amorphous phase of In-Ga-Zn-O with 2:1:3 cation stoichiometry, In atom (bonded to 6 O at 2.12 to 2.59 Å), quenched structure 5, no defects / r2SCAN with semicore states (remark: such values missed their lab check, which had only other elements; a learned potential made the glass; the sign means little, as η is near 1) / nuclear quadrupole interaction constant C_Q(¹¹⁵In): -206 MHz
vacancy-compensated Ga-doped ZrO2 in the antipolar Pbca structure, 6.25% Ga on cation sites, 1.56% V_O on O sites, film constrained in plane to the (111) net of the polar phase, biaxially strained by +2%, own lowest-energy orientation, alloy modeled by one Zr30Ga2O63 SQS / HSE06 on r2SCAN+rVV10 geometries (remark: not checked against measurements) / total energy relative to the ferroelectric orthorhombic (Pca2_1) film: 21.2 meV per formula unit
bare CoSi2(111), ending in a Si-Co-Si trilayer, ordered monolayer of the amine C10H6F17N (R-NH2 → RNH2*, R = 1H,1H,2H,2H-perfluorodecyl), 3.28 molecules per nm², 2 per cell / rev-vdW-DF2 (remark: this kind of calculation missed its lab check; such tilts were far too large) / mean θ_tilt (tail axis to surface normal): 35 °
Si(100)-(2×1) with one Si–NH2 and one Si–H on every dimer (same-side NH2 ordering along the row), reaction N-H* + SiH2(NEt2)2 → N-SiH2(NEt2)* + HNEt2 (first ligand exchange), in-plane supercell area of 1.18 nm² / HSE06-D3(BJ)//r2SCAN+rVV10 with a ωB97M-V cluster correction (remark: not checked against measurements; the by-product is still bonded) / energy of reaction with all products still adsorbed, relative to the isolated reactants: -0.16 eV / desorption energy of the gas-phase product: 0.31 eV
Ta4 cluster on Pt(111), without surface reaction / RPBE (remark: the same calculation in r2SCAN+rVV10 missed its lab check; rests on an intact structure that is metastable against reacting with the surface) / energy of the heaped or upright form relative to the flat-lying form: 0.85 eV
MoBr* dissociation to Mo* + Br* on Si-precovered (14.8 nm⁻²) Si-terminated Mo3Si(110), in-plane cell area 1.35 nm² / rev-vdW-DF2 (remark: this method missed its lab check on clean surfaces' barriers; the surface itself rearranges; the layer has a lower arrangement that the search missed; the layer rearranges into a higher form than its reference, and a lower one may exist; the top lies below the separated reactants or products) / activation barrier relative to the adsorbed reactant: 0.77 eV / transition-state energy relative to the separately adsorbed products: -0.06 eV
uncovered Cu2O(111) substrate, recoil ejection of O from the surface, individual trajectory of oxygen recoiling perpendicularly outward from 0.01 Å below the slab's highest atom, initial kinetic energy 7.197 eV, 3 O–Cu bonds to the surface, 0 K, 1.24 nm² cell / r2SCAN molecular dynamics / site-projected magnetic moment of the O (atomic spheres) at 5.94 fs: 0.00 Bohr magnetons / site-projected magnetic moment of the O (atomic spheres) at 12.99 fs: 0.00 Bohr magnetons / site-projected magnetic moment of the O (atomic spheres) at 23.17 fs: 1.17 Bohr magnetons / site-projected magnetic moment of the O (atomic spheres) at 34.65 fs: 1.30 Bohr magnetons / site-projected magnetic moment of the O (atomic spheres) at 51.74 fs: 1.41 Bohr magnetons / site-projected magnetic moment of the O (atomic spheres) at 72.74 fs: 1.47 Bohr magnetons
baddeleyite (ZrO2), (Ti_Zr + Vac_O) complex, charge 0, spin 1, on the O site with 3 Zr at a mean 2.09 Å, about C1 symmetry, nucleus: Zr with 6 O at 2.03 to 2.26 Å, 3.39 Å from the atom with the most spin / DD-PBE0 on HSE06 geometries / spin density integrated over the atom's Voronoi cell: 0.196 electrons